Calculations on the copper–silicon complex (Cu_i–Si_Hf) in monoclinic HfO2 (defect charge +2, electron spin 1/2, point symmetry ~C1) with PBEsol on HSE06 geometries yield a net spin on all the Cu atoms of 0.53 electrons, a net spin on all the Hf atoms of 0.00 electrons, a net spin on all the O atoms of 0.47 electrons and a net spin on all the Si atoms of 0.00 electrons.
Calculations on an O atom (bonded to 1 Ga and 3 Zn at 1.85 to 2.45 Å) in amorphous In-Ga-Zn oxide (In:Ga:Zn = 1:3:6) (defect-free, quenched sample 8) with HSE06 on r2SCAN geometries (remark: such values missed their lab check; a learned potential made the glass) yield a quadrupole coupling C_Q of ¹⁷O of 2.70 MHz.
With r2SCAN+rVV10//rev-vdW-DF2, we obtain for the reaction SiH3N(CH3)2* → N(CH3)2* + SiH3* on Si-terminated NbSi2(10-12) precovered with 13.7 Si per nm² (1.53 nm² cell) (remark: the same calculation in rev-vdW-DF2 missed its lab check on clean surfaces' barriers; the surface itself rearranges; the layer has a lower arrangement that the search missed) an activation barrier from the adsorbed reactant of 0.55 eV.
Calculations on interfacial Mo at coincident Rh(111)/TiN(001) (substitutional at the Rh site under greatest compression, 1.00 nm² per solute, 16:11 supercell matching, rotation 4.3°, in-plane strain in TiN of 2.4% and -0.8%) with DFT (r2SCAN) (remark: not checked against measurements; an idealized interface, with no sites tried inside the TiN) yield a segregation energy from a substitutional site in bulk Rh (negative if bound) of -0.01 eV.
Calculations on F on O's site in amorphous In-Ga-Zn oxide (In:Ga:Zn = 2:1:1) (mean over sites) with HSE06 + transition-state theory with r2SCAN prefactors (remark: a learned potential made the glass; not checked against measurements; a lower hop is often missed; one hop doesn't show how mobile it is) yield a log10 of the lowest-barrier hop's rate per second (charge +1, F moves to another place, at 100 °C) of -11.6, a log10 of the lowest-barrier hop's rate per second (charge +1, F moves to another place, at 250 °C) of -4.4 and a log10 of the lowest-barrier hop's rate per second (charge +1, F moves to another place, at 400 °C) of -0.4.
With r2SCAN on r2SCAN+rVV10 geometries, we obtain for the adsorbed product of the step O-H* + Si2Cl6 → O-Si(SiCl3)Cl2* + HCl (SiCl3 = trichlorosilyl) on amorphous Al2O3 bearing 7.2 OH groups per square nanometer (0.90 nm⁻² coverage) (remark: one small patch, and a learned potential made the glass; the surface is metastable, as it has a lower form; the product may have lower forms) a shift of the vacuum level by the adsorbate (relative to the adsorbate-free surface) of 0.36 eV.
Calculations on the aqueous oxidation of the Si-B bond of SiH2(OH)-BH3⁻ (a cluster model of boron-doped silicon) by H2O2 with HF (extra explicit H2O: 3, etchant: 1 M and preassociated, oxidation: single-step) with ωB97M-V/C-PCM//B3LYP-D4 (remark: this method missed its lab check; another of the molecules may react from a side branch more easily; B3LYP-D4 and ωB97M-V disagree, so the saddle may be misplaced; probably too high, as this functional overestimates saddles with a long O-O bond) yield a Gibbs energy barrier at 25 °C (largest rise from the reactants or any minimum reached first) of 124.5 kJ/mol and a log10 of the Eyring rate per bond in s⁻¹ (25 °C, 1 mol/L of preassociated etchant) of -9.0.
Calculations on the [Hf(C6H4O2)2(OH)(H2O)2]⁻ anion in water (pentagonal bipyramidal, singlet, ligand bound by 4 phenolic O; ligand, in any protonation state: catecholate) with ωB97M-V/SMD//B3LYP-D4 with 12 explicit outer waters yield a total intrinsic atomic orbital charge on the outer waters of -0.25 e.
With LAK ΔSCF on r2SCAN geometries, we obtain for a Zn atom (neighbours O at 1.89, 2.09 and 2.11 Å; H at 1.67 Å; nearest metal Ga at 2.70 Å; 1.67 Å from the defect) at an O vacancy holding one H (charge -1; as H on metal; the missing O was bonded to 2 Ga and 1 Zn; nearest metals Ga at 1.4 Å, Ga at 1.8 Å, Zn at 2.8 Å, Ga at 3.2 Å and Ga at 3.3 Å) in a-GaZnO (Ga:Zn = 5:1) (remark: not checked against measurements; a learned potential made the glass; metals trap two of the electrons; without the cell's charged background, about 0.2 eV higher per unit of positive charge) a core-level Zn 2p binding-energy shift (relative to its element's mean in the defect-free film) of 0.19 eV.
With HSE06-D3(BJ)//r2SCAN+rVV10, we obtain for the etch step (*Si)2(*SiF)SiF + F2(g) → (*Si)2SiF2 + *SiF2 (F2 breaking the Si-Si dimer bond; doped with P; P in place of a subsurface Si, two bonds from the site) on (2×1) Si(100) with one fluorine atom chemisorbed on each atom of the surface dimers (A_cell = 1.18 nm²) (remark: a state is metallic, and so sensitive to the k-mesh; its electronic state is in doubt; its k-points omit Γ, so the gap may be too wide) a theoretical gap of the thin slab with its surface states (before the step) of 0.00 eV.
With r2SCAN+rVV10, we obtain for a short-circuited bottom SrRuO3(001) (SrO-terminated) / tetragonal P4mm PbTiO3(001) / top Pd(001) capacitor (17 cation planes thick, ending in TiO2, cubic perovskite SrRuO3 and fcc Pd strained to fit the film, abrupt single-domain model, polarized toward the top interface, planes counted from the interface that the polarization points away from) (remark: not checked against measurements) a density of states at the Fermi level in cation plane 7 of 7.9e-07 per eV per cation, a density of states at the Fermi level in cation plane 8 of 2.2e-07 per eV per cation, a density of states at the Fermi level in cation plane 9 of 2.7e-06 per eV per cation, a density of states at the Fermi level in cation plane 10 of 1.5e-06 per eV per cation, a density of states at the Fermi level in cation plane 11 of 5.2e-05 per eV per cation and a density of states at the Fermi level in cation plane 12 of 2.9e-05 per eV per cation.
With hybrid DFT (HSE06), we obtain for the magnesium–boron complex (Mg_C–B_C) in cubic diamond (C) (charge 0, spin 1/2, about Cs symmetry, nucleus: C with 3 C at 1.48 to 1.50 Å and 1 Mg at 1.92 Å, with the most spin) a principal ¹³C hyperfine value (smallest in size) of 27.9 MHz, a principal ¹³C hyperfine value (middle in size) of 28.2 MHz, a principal ¹³C hyperfine value (largest in size) of 200 MHz and a core-polarization part of the isotropic ¹³C hyperfine coupling of -67.2 MHz.
With RPBE//rev-vdW-DF2, we obtain for the TiI4 adsorbate on the Al termination of Al3Ti(110) with an existing CH3CH(CH2)CH3 adlayer (3.6 CH3CH(CH2)CH3 nm⁻²) (slab cell with a surface area of 1.4 nm²) (remark: the same calculation in rev-vdW-DF2 missed its lab check on clean surfaces; it may split as it lands) an adsorption energy (negative if bound) of 0.47 eV.
Calculations on the gas-phase dissociative ionization e⁻ + SbMe2(NiPr2) → SbMe(NiPr2) + CH3⁺ + 2 e⁻ with PBE0-D3(BJ)//ωB97X-D3(BJ) (remark: not checked against measurements) yield a thermochemical threshold energy at 0 K of 12.39 eV.
Calculations on a Zn atom (neighbours O at 1.96, 2.00 and 2.14 Å; H at 1.63 Å; nearest metal Ga at 2.86 Å; 1.63 Å from the defect) at an O vacancy holding one H (charge +1; as H on metal; the missing O was bonded to 2 Ga and 2 Zn; nearest metals Zn at 1.9 Å, Ga at 1.9 Å, Zn at 2.4 Å, Ga at 2.4 Å and Zn at 3.4 Å) in a-GaZnO (Ga:Zn = 2:1) with LAK ΔSCF on r2SCAN geometries (remark: not checked against measurements; a learned potential made the glass; without the cell's charged background, about 0.2 eV higher per unit of positive charge) yield a core-level Zn 2p binding-energy shift (relative to its element's mean in the defect-free film) of 0.57 eV.
Calculations on a nitrogen dangling bond with two Si neighbours and one Ga neighbour plus an added F atom, near the interface of Si3N4 grown on the polar faces of GaN (depth 1.1 Å in a-Si3N4 from interface 1 with the Ga face (0001) of GaN) with HISS (remark: one site in one model; the glass itself may hold the carrier; a lower structure may be missing; the passivant doesn't stay bonded at the defect; the defect moves or rebonds away from this site; a nearby site is lower; a lower state of another sort isn't counted; the same calculation in HSE06 missed its lab check) yield a transition level above valence band of GaN (0/-1) of 0.97 eV.
With binary-encounter-Bethe (BEB) theory on G0W0 levels//ωB97X-D3(BJ), we obtain for gaseous AlCl2(OH2) (name: aquadichloroaluminium) (remark: this method missed its lab check) a peak total electron-impact ionization cross section of 12.6 Å².
With LC-ωPBE-D3(BJ)/SMD//B3LYP-D4, we obtain for the oxidation of Si(OSiH3)2(OH)-CH3 (a cluster model of low-k organosilicate glass, OSG) at the Si-C bond by H2O2 in the presence of F⁻ in water (nonconcerted oxidation, 3 additional explicit H₂O, 1 M preformed etchant complex) (remark: this method missed its lab check; in ωB97M-V/SMD it lies below a neighboring minimum, so is no barrier from that side) a Gibbs energy of the first transition state relative to the separated reactants (Si-O forms and H transfer, 25 °C) of 74.8 kJ/mol.
Calculations on the reaction La-O + H2S → La-SH + H-O of one molecule with one La-O bond in amorphous phase of La2Si2O7 (at one representative 2.43 Å La–O bond, attacked La coordinated by 6 O, leaving O by 1 Si and 2 La at 116° and 136° to that bond) with r2SCAN on r2SCAN+rVV10 geometries (remark: barely checked against measurements; a learned potential made the glass; other bonds change too; probably about 0.2 eV too low, to judge by coupled cluster on molecules; the search is unsure in glasses with a metal; the attacked bond doesn't fully break; a higher saddle may lie on the way) yield a transition-state energy (relative to the free gas and the empty glass) of 1.84 eV and an activation barrier (from the molecule's lowest state beside the bond) of 0.66 eV.
Calculations on HF2⁻-mediated Sn–O bond scission in the SnO2 model cluster Sn(OH)3-OSn(OH)3 in water (with 2 extra explicit water molecules and 1 M etchant, route where the new group first attaches to the metal) with LC-ωPBE-D3(BJ)/SMD//B3LYP-D4 (remark: this method missed its lab check; includes the metal's uptake of water; the metal may hold too few waters; forms with a further bridge, which can be much lower, were left out) yield a Gibbs energy of the product complex relative to the separated reactants (25 °C) of -98.5 kJ/mol.
With PBEsol ΔSCF on r2SCAN+rVV10 geometries, we obtain for a Hf atom (bonded to 4 F, and to F of the surface) of intact adsorbed HfF4 on β-phase Si3N4(0001) with F and NH densities of 6.0 and 6.0 per nm² (0.67 nm⁻² coverage) (remark: its lab check passed, but had no case like this; its calibration, in a metal, may not carry over; less sure for a transition metal in a compound) a core-level Hf 4f7/2 binding energy (from the vacuum level of the adsorbate-free surface, calibrated to one measured line) of 23.38 eV.
Calculations on a substitutional iron impurity at the carbon site (Fe_C) in CN4Si2 (Aea2, no. 41) with hybrid DFT (HSE06) (remark: less sure for a partly filled d or f shell; the host's gap may be too narrow; this method missed its lab check) yield a transition level above valence band (+1/0) of 1.11 eV, a transition level below conduction band (+1/0) of 4.67 eV, a transition level above valence band (0/-1) of 2.90 eV and a transition level below conduction band (0/-1) of 2.88 eV.
With r2SCAN+rVV10//rev-vdW-DF2, we obtain for the reaction SiH3CH3* → SiH2CH3* + H* on Si-terminated tetragonal MoSi2(112) precovered with 4.0 N(CH3)2 per nm² (1.24 nm² cell) (remark: the same calculation in rev-vdW-DF2 missed its lab check on clean surfaces' barriers; the barrier may be too high, as the path starts above the reactants' lowest state; the saddle has no imaginary mode on a rigid slab; the barrier may be too low, as DFT didn't follow the whole path) an activation barrier from the adsorbed reactant of 0.95 eV, a reverse activation barrier from the separately adsorbed products of 1.38 eV and an energy of the transition state relative to the gas-phase reactant of 0.65 eV.
Calculations on an O atom (bonded to 2 Si at 1.68 Å with an angle of 158°; 1.2 Å from the defect's centre; 0.5 Å into the Si0.75Ge0.25 from the Si0.75Ge0.25/SiO2 interface at the channel's upper face) at a Si vacancy (charge 0; 1.7 Å into the Si0.75Ge0.25 from the Si0.75Ge0.25/SiO2 interface at the channel's upper face) in a stack of Si0.75Ge0.25(001) channel strained to Si with HfO2/SiO2 as gate dielectric with HSE06 ΔSCF (remark: atoms' shifts narrowly missed their lab check; one small model of the interface; the alloy is an ordered stand-in; atoms move off their sites) yield a core-level O 1s binding-energy shift (relative to the same atom without the defect) of 0.02 eV.